Calculated properties

amorphous InGaZnO4 with a low mass density of 5.24 g cm⁻³, O atom (bonded to 3 In and 1 Zn at 1.98 to 2.23 Å), quenched structure 1, no defects by r2SCAN with semicore states (remark: such values missed their lab check; a learned potential made the glass) → ¹⁷O quadrupolar coupling constant C_Q -2.32 MHz
amorphous phase of In-Ga-Zn-O with 2:1:3 cation stoichiometry, O atom (bonded to 1 In and 2 Zn; to 2 In and 2 Zn without the defect; 3.15 Å from the defect) at an O vacancy (charge 0; the missing O was bonded to 1 In, 1 Ga and 2 Zn; nearest metals Zn at 1.7 Å, In at 1.7 Å, Ga at 2.0 Å, Zn at 2.4 Å and Zn at 3.5 Å) by HSE06 on r2SCAN geometries (remark: such values missed their lab check; a learned potential made the glass; it may ionize in a larger cell; includes a lasting rearrangement of the glass) → ¹⁷O quadrupolar coupling constant C_Q 4.31 MHz
amorphous ternary oxide containing indium and gallium in a mole ratio of 1 to 5, O atom (bonded to 1 In and 3 Ga; 2.81 Å from the defect) at an O vacancy (charge 0; the missing O was bonded to 3 Ga; nearest metals Ga at 1.5 Å, Ga at 1.6 Å, Ga at 2.3 Å, In at 3.1 Å and Ga at 3.4 Å) by r2SCAN meta-GGA (remark: such values missed their lab check; a learned potential made the glass) → ¹⁷O quadrupolar coupling constant C_Q -0.81 MHz, asymmetry parameter η of the electric field gradient tensor 0.54
amorphous In-Zn oxide (In:Zn = 1:3), O atom (bonded to 2 In and 1 Zn; to 2 In and 2 Zn without the defect; 2.53 Å from the defect) at an O vacancy (charge +2; the missing O was bonded to 2 In and 2 Zn; nearest metals In at 2.2 Å, Zn at 2.5 Å, Zn at 2.5 Å, In at 2.7 Å and In at 3.2 Å) by HSE06 on r2SCAN geometries (remark: such values missed their lab check; a learned potential made the glass) → ¹⁷O quadrupolar coupling constant C_Q 4.91 MHz
amorphous ternary oxide containing indium and zinc in a mole ratio of 5 to 1, O atom (bonded to 4 In; 2.84 Å from the defect) at interstitial H (charge +1; as a hydroxyl; nearest metals Zn at 2.6 Å, In at 2.7 Å, Zn at 2.8 Å, In at 2.9 Å and In at 3.2 Å) by r2SCAN meta-GGA (remark: such values missed their lab check; a learned potential made the glass) → ¹⁷O quadrupolar coupling constant C_Q -2.22 MHz, asymmetry parameter η of the electric field gradient tensor 0.51
amorphous In-Ga-Zn oxide (In:Ga:Zn = 2:2:1), O atom (bonded to 1 In, 2 Ga and 1 Zn at 1.87 to 2.43 Å), defect-free, quenched sample 6 by HSE06 on r2SCAN geometries (remark: such values missed their lab check; a learned potential made the glass; the sign means little, as η is near 1) → ¹⁷O quadrupolar coupling constant C_Q -3.46 MHz
amorphous phase of In-Ga-Zn-O with 1:1:2 cation stoichiometry, O atom (bonded to 1 In, 1 Ga and 2 Zn at 1.87 to 2.18 Å), quenched structure 1, no defects by r2SCAN meta-GGA (remark: such values missed their lab check; a learned potential made the glass) → ¹⁷O quadrupolar coupling constant C_Q -2.87 MHz, asymmetry parameter η of the electric field gradient tensor 0.59
amorphous In-Ga-Zn oxide (In:Ga:Zn = 1:2:1), O atom (neighbours Ga at 1.96 Å (which has 5 O), In at 2.07 Å (5 O), In at 2.12 Å (6 O); 3.97 Å from the defect) at an O vacancy (charge 0; the missing O was bonded to 2 Ga and 1 Zn; nearest metals Zn at 1.6 Å, Ga at 1.6 Å, Ga at 1.6 Å, Ga at 3.1 Å and Ga at 3.3 Å) by HSE06 on r2SCAN geometries (remark: such values missed their lab check; a learned potential made the glass) → ¹⁷O quadrupolar coupling constant C_Q 5.54 MHz, asymmetry parameter η of the electric field gradient tensor 0.72
amorphous phase of In-Ga-Zn-O with 5:1:3 cation stoichiometry, O atom (bonded to 4 In at 2.08 to 2.53 Å), quenched structure 2, no defects by r2SCAN with semicore states (remark: such values missed their lab check; a learned potential made the glass; the sign means little, as η is near 1) → ¹⁷O quadrupolar coupling constant C_Q 2.85 MHz
amorphous ternary oxide containing indium and gallium in a mole ratio of 2 to 1, O atom (bonded to 2 In and 1 Ga; 2.06 Å from the defect) at an O vacancy holding two H (charge +2; as one H on metal and a hydroxyl; the missing O was bonded to 3 In and 1 Ga; nearest metals In at 2.1 Å, Ga at 2.1 Å, In at 2.4 Å, In at 2.6 Å and In at 3.3 Å) by r2SCAN meta-GGA (remark: such values missed their lab check; a learned potential made the glass) → ¹⁷O quadrupolar coupling constant C_Q 5.30 MHz, asymmetry parameter η of the electric field gradient tensor 0.80
amorphous phase of In-Ga-Zn-O with 2:1:2 cation stoichiometry, O atom (bonded to 1 In and 3 Zn; 3.69 Å from the defect) at interstitial H (charge -1; as a hydroxyl; nearest metals Zn at 2.3 Å, Zn at 2.4 Å, In at 2.5 Å, In at 2.7 Å and In at 3.3 Å) by LAK on r2SCAN geometries (remark: such values missed their lab check; a learned potential made the glass; metals trap two of the electrons, and in HSE06 such forms are almost never as stable as charge +1; includes a lasting rearrangement of the glass) → ¹⁷O quadrupolar coupling constant C_Q -1.80 MHz
amorphous phase of In-Ga-Zn-O with 1:3:6 cation stoichiometry, O atom (bonded to 1 In and 2 Ga; to 1 In, 2 Ga and 1 Zn without the defect; 1.99 Å from the defect) at an O vacancy (charge +2; the missing O was bonded to 2 In, 1 Ga and 1 Zn; nearest metals In at 2.0 Å, Zn at 2.2 Å, Ga at 2.3 Å, In at 2.7 Å and Zn at 3.3 Å) by LAK on r2SCAN geometries (remark: such values missed their lab check; a learned potential made the glass; includes a lasting rearrangement of the glass) → ¹⁷O quadrupolar coupling constant C_Q 4.95 MHz
amorphous phase of In-Ga-Zn-O with 3:1:2 cation stoichiometry, O atom (bonded to 2 In and 1 Ga at 1.84 to 2.21 Å), quenched structure 2, no defects by HSE06 on r2SCAN geometries (remark: such values missed their lab check; a learned potential made the glass; the sign means little, as η is near 1) → ¹⁷O quadrupolar coupling constant C_Q -3.68 MHz
amorphous In-Ga-Zn oxide (In:Ga:Zn = 4:2:3), O atom (bonded to 1 In, 1 Ga and 1 Zn; 2.50 Å from the defect) at an O vacancy holding one H (charge -1; as H on metal; the missing O was bonded to 2 In and 2 Ga; nearest metals In at 1.5 Å, Zn at 1.7 Å, In at 2.3 Å, Ga at 2.8 Å and Ga at 3.7 Å) by HSE06 on r2SCAN geometries (remark: such values missed their lab check; a learned potential made the glass; metals trap two of the electrons, and in HSE06 such forms are almost never as stable as charge +1) → ¹⁷O quadrupolar coupling constant C_Q 6.15 MHz
amorphous phase of In-Ga-Zn-O with 2:1:1 cation stoichiometry, O atom (bonded to 1 In and 2 Zn at 1.89 to 2.06 Å), quenched structure 7, no defects by LAK on r2SCAN geometries (remark: such values missed their lab check; a learned potential made the glass) → ¹⁷O quadrupolar coupling constant C_Q 3.38 MHz
amorphous In2O3, O atom (bonded to 4 In; 3.96 Å from the defect) at interstitial H (charge +1; as a hydroxyl; nearest metals In at 2.6 Å, In at 2.6 Å, In at 2.7 Å, In at 3.1 Å and In at 3.3 Å) by r2SCAN meta-GGA (remark: such values missed their lab check; a learned potential made the glass) → ¹⁷O quadrupolar coupling constant C_Q 2.47 MHz, asymmetry parameter η of the electric field gradient tensor 0.49
amorphous ternary oxide containing indium and gallium in a mole ratio of 1 to 2, O atom (bonded to 3 Ga; 2.50 Å from the defect) at an O vacancy holding one H (charge -1; as H on metal; the missing O was bonded to 2 In and 1 Ga; nearest metals Ga at 1.5 Å, In at 2.0 Å, In at 2.4 Å, Ga at 3.0 Å and Ga at 3.4 Å) by HSE06 on r2SCAN geometries (remark: such values missed their lab check; a learned potential made the glass; metals trap two of the electrons, and in HSE06 such forms are almost never as stable as charge +1) → ¹⁷O quadrupolar coupling constant C_Q 6.41 MHz
amorphous Ga2O3 (a-Ga2O3), O atom (bonded to 3 Ga; 3.45 Å from the defect) at an O vacancy holding two H (charge +2; as one H on metal and a hydroxyl; the missing O was bonded to 3 Ga; nearest metals Ga at 1.8 Å, Ga at 1.9 Å, Ga at 2.2 Å, Ga at 2.8 Å and Ga at 2.9 Å) by r2SCAN meta-GGA (remark: such values missed their lab check; a learned potential made the glass) → ¹⁷O quadrupolar coupling constant C_Q 5.96 MHz, asymmetry parameter η of the electric field gradient tensor 0.35
amorphous phase of In-Ga-Zn-O with 1:3:2 cation stoichiometry, O atom (bonded to 1 In, 2 Ga and 1 Zn; 2.70 Å from the defect) at an O vacancy holding one H (charge +1; as H on metal; the missing O was bonded to 1 In and 2 Ga; nearest metals Ga at 1.9 Å, Ga at 1.9 Å, In at 2.7 Å, Zn at 3.4 Å and In at 3.5 Å) by HSE06 on r2SCAN geometries (remark: such values missed their lab check; a learned potential made the glass) → ¹⁷O quadrupolar coupling constant C_Q -3.70 MHz
amorphous ternary oxide containing gallium and zinc in a mole ratio of 1 to 2, O atom (neighbours Ga at 1.82 Å (which has 4 O), Zn at 1.92 Å (4 O), Zn at 1.93 Å (4 O); 2.99 Å from the defect) at an O vacancy (charge 0; the missing O was bonded to 4 Zn; nearest metals Zn at 1.5 Å, Zn at 1.5 Å, Zn at 1.8 Å, Ga at 2.9 Å and Zn at 3.0 Å) by HSE06 on r2SCAN geometries (remark: such values missed their lab check; a learned potential made the glass) → ¹⁷O quadrupolar coupling constant C_Q 4.47 MHz, asymmetry parameter η of the electric field gradient tensor 0.74
amorphous ternary oxide containing indium and zinc in a mole ratio of 1 to 2, O atom (bonded to 2 In and 2 Zn; 3.67 Å from the defect) at interstitial H (charge +1; as a hydroxyl; nearest metals Zn at 2.3 Å, In at 2.6 Å, In at 2.8 Å, In at 2.9 Å and Zn at 3.2 Å) by r2SCAN meta-GGA (remark: such values missed their lab check; a learned potential made the glass) → ¹⁷O quadrupolar coupling constant C_Q -1.41 MHz, asymmetry parameter η of the electric field gradient tensor 0.88
amorphous In-Zn oxide (In:Zn = 1:1), O atom (bonded to 2 In and 2 Zn; 2.79 Å from the defect) at interstitial H (charge -1; as H on metal; nearest metals Zn at 1.6 Å, Zn at 1.8 Å, In at 2.6 Å, In at 2.8 Å and Zn at 3.2 Å) by r2SCAN meta-GGA (remark: such values missed their lab check; a learned potential made the glass; usually not the lowest form at this charge; includes a lasting rearrangement of the glass) → ¹⁷O quadrupolar coupling constant C_Q 2.77 MHz, asymmetry parameter η of the electric field gradient tensor 0.39
amorphous ternary oxide containing gallium and zinc in a mole ratio of 5 to 1, O atom (bonded to 2 Ga and 1 Zn; 3.74 Å from the defect) at interstitial H (charge +1; as a hydroxyl; nearest metals Ga at 2.3 Å, Ga at 2.4 Å, Zn at 2.4 Å, Ga at 2.7 Å and Ga at 2.8 Å) by LAK on r2SCAN geometries (remark: such values missed their lab check; a learned potential made the glass) → ¹⁷O quadrupolar coupling constant C_Q 4.83 MHz
amorphous phase of In-Ga-Zn-O with 1:1:4 cation stoichiometry, O atom (bonded to 4 Zn; 3.29 Å from the defect) at interstitial H (charge +1; as a hydroxyl; nearest metals Zn at 2.5 Å, Zn at 2.5 Å, Zn at 2.6 Å, Zn at 2.7 Å and Ga at 3.2 Å) by r2SCAN meta-GGA (remark: such values missed their lab check; a learned potential made the glass) → ¹⁷O quadrupolar coupling constant C_Q -1.48 MHz, asymmetry parameter η of the electric field gradient tensor 0.85